First-principles data

compound  space group  case  theory  remark  result
F-substituted anatase TiO$_{2}$ with 4 F on the O sublattice and 1 vacancy on the Ti sublattice per 8 f.u.  -  stress-free, lowest-energy arrangement identified  HSE06 on r²SCAN+rVV10 geometries  the same calculation in r2SCAN+rVV10 missed its lab check; these methods wrongly put other TiO2 phases below rutile  total energy with respect to the rutile phase -21.6 meV per formula unit
NiSi$_{2}$  -  (111) facet, fluorite structure, unreconstructed, terminated by a complete Si-Ni-Si trilayer  LDA on rescaled PBEsol geometries  not checked against measurements  γ$_{surf}$ 1.28 J m⁻²
low-density non-crystalline InGaZnO$_{4}$ (mass density 5.24 g/cm³)  -  O atom (bonded to 2 In and 1 Ga; to 2 In, 1 Ga and 1 Zn without the defect; 3.10 Å from the defect) at an O vacancy (charge +2; the missing O was bonded to 2 Ga and 1 Zn; nearest metals Zn at 1.7 Å, Ga at 2.6 Å, Ga at 2.8 Å, Ga at 3.6 Å and Ga at 3.7 Å)  r²SCAN  not checked against measurements; a learned potential made the glass; includes a lasting rearrangement of the glass; without the cell's charged background, about 0.2 eV higher per unit of positive charge; with the core hole its sign may differ  initial-state oxygen 1s core-electron binding energy minus its mean value in the film without defects -0.19 eV; initial-state chemical shift of the O 1s XPS binding energy from the same atom's defect-free value 0.03 eV
product-side complex in the gas-phase protolytic ligand exchange Rh(CH$_{2}$CHCH$_{2}$)(CO)$_{2}$ + CH$_{3}$OH → Rh(CH$_{3}$O)(CO)$_{2}$ + CH$_{3}$CHCH$_{2}$  -  spin singlet  ωB97X-D3(BJ)  -  Rh–C distance (bond broken in the reaction) 2.29 Å; Mayer bond order for the rhodium–carbon bond that undergoes cleavage in the reaction 0.81; H–O distance (bond broken in the reaction) 4.27 Å; Mayer bond order for the hydrogen–oxygen bond that undergoes cleavage in the reaction 0.00; Rh–O distance (bond formed in the reaction) 1.96 Å; bond order (Mayer) of the Rh–O bond formed on going from reactants to products 0.61
tungstenite (WS$_{2}$)  #194  Sn incorporated on the W sublattice  DD-RSH-CAM  -  lowest stable charge state -2 e
SiHI$_{3}$* → SiHI$_{2}$* + I* on the Si-terminated C54-TiSi$_{2}$(111) surface  -  -  harmonic transition-state theory on r²SCAN+rVV10//rev-vdW-DF2  the same calculation in rev-vdW-DF2 missed its lab check on barriers  log10(k$_{f}$/s⁻¹) at 200 °C 9.3; log10(k$_{f}$/s⁻¹) at 300 °C 9.8; log10(k$_{f}$/s⁻¹) at 400 °C 10.3; log10 of the reverse rate constant in s⁻¹ at 300 °C, per site at unit coverages 0.2; log10 of the reaction probability per incident gas molecule at 300 °C -2.2
δ-ZnCl2(100)  -  reaction Zn* + Cl* + CH3OH(g) → Zn(OCH3)* + HCl(g) at a top Zn atom (originally bonded to 4 Cl), 1.82 nm² cell  r²SCAN+rVV10  not checked against measurements  ΔE$_{uptake}$ of the ligand 0.57 eV
gas-phase dissociative electron attachment e⁻ + VO(OiPr)3 → V(OiPr)3⁻ + O  -  -  B2GP-PLYP-D3(BJ)//ωB97X-D3(BJ)  not checked against measurements  minimum energy thermochemically required for the reaction at 0 K 6.27 eV
amorphous Si$_{3}$N$_{4}$ film surface with NH$_{2}$ and NH site densities of 4.3 and 4.3 nm⁻², respectively  -  MoO2Cl2 adsorbed on a full inhibitor layer of CF3C2H4SH (bound by CF3C2H4SH + NH2* → C3H4SF3* + NH3; 3.4 per nm²), supercell area of 1.16 nm²  transition-state theory on ωB97M-V//r²SCAN+rVV10  not checked against measurements; one patch of a glass that a learned potential made; the slab has a lower form; with estimated vibrations  log10(k$_{des}$/s⁻¹) for molecular desorption at 250 °C 12.4
Si$_{2}$N$_{2}$O  #36  pair made of F incorporated on the O sublattice and a vacancy on the Si sublattice, charge -2, spin 1/2, about C1 symmetry, nucleus: N with 3 Si at 1.72 to 1.76 Å, 2.63 Å from the atom with the most spin  DD-PBE0 on HSE06 geometries  -  isotropic hyperfine parameter A$_{iso}$ of ¹⁴N 9.50 MHz; dipolar hyperfine coupling T of ¹⁴N (A∥ = A$_{iso}$ + 2T) 2.72 MHz; ¹⁴N nuclear quadrupole coupling constant -2.23 MHz; integrated spin magnetization in the atom's Voronoi volume 0.046 electrons
vacuum-separated ZrO$_{2}$ (001) slab containing 6 cation planes and constructed from the non-centrosymmetric orthorhombic structure (space group Pca2_1)  -  c polar, 53 Å² 1×2 cell, 2 × (OH⁻ on the P+ surface, H⁺ on the P− surface), 1 Sr replacing Zr in the outermost cation layer at P−, 1 oxygen vacancy per cell  r²SCAN on r²SCAN+rVV10 geometries  the same calculation in r2SCAN+rVV10 missed its lab check  segregation energy from the film's middle (negative if favorable) -1.492 eV per Sr
gaseous SiH2(thf)  -  name: dihydrido(tetrahydrofuran)silicon  binary-encounter-Bethe (BEB) theory on Hartree-Fock orbitals with an ωB97M-V threshold  not checked against measurements  8 eV total electron ionisation (EI) cross-section 0.273 Å²; 10 eV total electron ionisation (EI) cross-section 1.18 Å²; 12 eV total electron ionisation (EI) cross-section 2.06 Å²; 15 eV total electron ionisation (EI) cross-section 3.56 Å²; 20 eV total electron ionisation (EI) cross-section 6.64 Å²; 30 eV total electron ionisation (EI) cross-section 11.3 Å²
gaseous AlH2(CF3)  -  name: dihydrido(trifluoromethyl)aluminium  PBE0-D3(BJ)//ωB97X-D3(BJ)  -  IP_vert 11.15 eV
otherwise H-covered 4H-SiC(0001) with bilayer steps  -  reaction Al(CH3)3(g) → Al(CH3)2* + CH3* (dissociative adsorption) at two neighbouring atoms of a step's edge (bare C and bare C), 2.62 nm² cell  r²SCAN+rVV10  not checked against measurements  E$_{ads}$ of the unreacted molecule (negative = bound) -0.49 eV; reaction energy with the separated reactants as the zero of energy, to the product -3.18 eV
lanthanum–bismuth neutral-atom pair in isolation  -  energetically most favorable electronic state identified  scalar-relativistic r²SCAN  -  E$_{HOMO}$ at R = 1.5 Å -2.31 eV; E$_{HOMO}$ at R = 1.6 Å -3.14 eV; E$_{HOMO}$ at R = 1.8 Å -3.02 eV; E$_{HOMO}$ at R = 2 Å -3.36 eV; E$_{HOMO}$ at R = 2.2 Å -3.42 eV; E$_{HOMO}$ at R = 2.4 Å -3.43 eV
amorphous SiBCN with 8 at.% H (Si$_{28}$B$_{24}$N$_{54}$C$_{8}$H$_{10}$ model)  -  reaction B-C + HF → B-F + H-C of one molecule with one B-C bond, at one 1.64 Å bond picked for a low product, with the attacked B bonded to 1 N and 2 C, and the leaving C to 2 B and 2 Si at angles of 91°, 117° and 121° to the bond  r²SCAN+rVV10  this method missed its lab check on reaction energies; the glass is a bond-switching model; this glass's gap and easiest reactions may be those of defects; the molecule splits at another bond first  Δ$_{r}$G at 25 °C and gas partial pressures of 1 bar each -1.85 eV; Δ$_{r}$G at 400 °C and gas partial pressures of 1 bar each -1.27 eV; Δ$_{r}$G at 900 °C and gas partial pressures of 1 bar each -0.51 eV
Mo(110) with a terrace F coverage of 0.9 nm⁻²  -  etch step *Mo + *F → MoF(g) (the Mo is an adatom, and takes F from the terrace), cell area 1.12 nm²  rev-vdW-DF2//r²SCAN+rVV10  not checked against measurements  E$_{rxn}$ to the adsorbed product state 0.13 eV; reaction energy to the adsorbed product in its lowest form found -0.17 eV
amorphous In-Ga-Zn oxide (In:Ga:Zn = 1:3:2)  -  O atom (bonded to 2 In and 1 Ga; 3.00 Å from the defect) at interstitial H (charge -1; as a hydroxyl; nearest metals Zn at 2.6 Å, Ga at 2.6 Å, Ga at 2.7 Å, In at 3.3 Å and In at 3.3 Å)  r²SCAN  such values missed their lab check; a learned potential made the glass; metals trap two of the electrons, and in HSE06 such forms are almost never as stable as charge +1  ¹⁷O NMR quadrupolar coupling parameter C_Q 5.17 MHz; EFG asymmetry parameter η 0.29
the reaction Al(CH3)3Br* → Al(CH3)2Br* + CH3* on Al-terminated γ-TiAl(110)  -  -  RPBE//rev-vdW-DF2  -  activation energy from the adsorbed reactant 0.96 eV
amorphous Ga-Zn-O with Ga:Zn = 1:5  -  O atom (bonded to 2 Ga and 1 Zn; 2.47 Å from the defect) at interstitial H (charge -1; as a hydroxyl; nearest metals Zn at 2.2 Å, Ga at 2.3 Å, Zn at 2.5 Å, Zn at 2.6 Å and Zn at 2.7 Å)  HSE06 on r²SCAN geometries  such values missed their lab check; a learned potential made the glass; metals trap two of the electrons, and in HSE06 such forms are almost never as stable as charge +1; includes a lasting rearrangement of the glass  ¹⁷O NMR quadrupolar coupling parameter C_Q 5.30 MHz
alpha-cristobalite SiO$_{2}$ (101) surface carrying 4.9 × 10¹⁴ single silanols/cm²  -  band of the O-H stretch of OH bonded to Si (one mode per cell) at the reacting site after the step O-H* + Hf(OMe)4 → O-Hf(OMe)3* + MeOH, simulation cell of 1.6 nm²  PBEsol  such values missed their lab check in r2SCAN+rVV10; the product may have lower forms  harm. freq. 3705 cm⁻¹
gaseous Mo(NH2)⁺  -  quintet, cation of: amidomolybdenum  ωB97X-D3(BJ)  -  Mo–N interatomic distance 1.871 Å
PH* + * → H* + P* on Al/Co-terminated CoAl(110), with * a surface site  -  -  rev-vdW-DF2  not checked against measurements  reaction energy E$_{rxn}$, non-interacting separate adsorbates -0.71 eV
gaseous ScCl2  -  name: scandium dichloride  r²SCAN-D4//ωB97X-D3(BJ)  not checked against measurements  IP_vert 7.58 eV; adiabatic ionization energy (AIE) 6.94 eV; adiabatic electron affinity (AEA) 1.44 eV
Co native oxide surface model: wurtzite CoO(0001), 5.7 OH/nm², all bridging  -  reaction Ru(EtCp)2 → C14H17Ru* + H* (by C-H scission, and then H2O leaves to the gas; Ru(EtCp)2 = bis(ethylcyclopentadienyl)ruthenium) at a full inhibitor layer of aniline (bound by aniline + OH* → C6H6N* + H2O; 3.6 per nm²), less one molecule per cell,, in-plane cell area 1.40 nm², pressure of the gas 10 Pa  transition-state theory on HSE06-D3(BJ)//r²SCAN+rVV10  not checked against measurements; an unconfirmed saddle; other bonds change too; the reference layer relaxed to a lower form; with estimated vibrations  lg(r$_{net}$ / s⁻¹) per site, competing pathways excluded, T = 150 °C -18.1; lg(r$_{net}$ / s⁻¹) per site, competing pathways excluded, T = 250 °C -14.1; lg(r$_{net}$ / s⁻¹) per site, competing pathways excluded, T = 350 °C -11.4
gas-phase dissociative electron attachment e⁻ + HfCp2Me2 → HfCpMe2 + Cp⁻  -  -  r²SCAN-D4//ωB97X-D3(BJ)  not checked against measurements  minimum energy thermochemically required for the reaction at 0 K 2.57 eV
gaseous Ni(OH)(acac)  -  name: (acetylacetonato)(hydroxo)nickel  ωB97M-V without VV10//ωB97X-D3(BJ)  -  permanent dipole moment (PDM) 4.40 D
beta-Ga2O3  C2/m  Fe on Ga's site, on the Ga site with 6 O neighbours at a mean 2.00 Å, net spin 5 μB at charge 0 and 4 μB at charge -1  HISS  the host also self-traps holes; this level is far from its measurements; such values missed their lab check  E$_{em}$ for hole capture at q = -1 (vertical, if radiative) 3.01 eV; vertical photoionization energy for hole emission from charge state 0 5.11 eV
polar orthorhombic (Pca21) ZrO2 with Ca on 3.12% of the cation sites and compensating vacancies on 1.56% of the O sites  -  (111) film at +3% biaxial strain, one quasi-random Zr31CaO63 cell, uniform polarization reversal with the polar and spacer layers swapping roles  r²SCAN  the same calculation in r2SCAN+rVV10 missed its lab check; real films switch at far lower fields  intrinsic coercive field for forward switching, from the steepest slope of the energy path 5.3 MV/cm; E$_{c}$ (intrinsic, max. path slope, backward) 4.6 MV/cm
scission of SiCl$_{2}$* into SiCl* and Cl* on the (011) face of IrSi terminated by Si (axes b < a < c)  -  -  r²SCAN+rVV10//rev-vdW-DF2  the same calculation in rev-vdW-DF2 missed its lab check  activation energy from the adsorbed reactant 0.39 eV; apparent activation energy relative to the gas-phase reactant -3.16 eV
O vacancy with added 2 F near the interface of SiO2 on the polar faces of GaN  -  0.7 Å inside the a-SiO$_{2}$ layer, measured from interface 1 with the Ga-face (0001) of GaN  HSE06  one site in one model  total spin magnetic moment (q = 0) 0.00 μ_B
bare AlN(10-10)  -  surface Al atom (bonded to 3 N, and to O of the adsorbate; 0.1 Å below the adsorbate-free surface's top heavy atom) beside intact adsorbed iPrOH, coverage 1.08 per nm²  PBEsol ΔSCF on r²SCAN+rVV10 geometries  its lab check passed, but had no case like this; at best metastable, as a reacted form is lower  Al 2p3/2 CLS relative to the substrate component 0.56 eV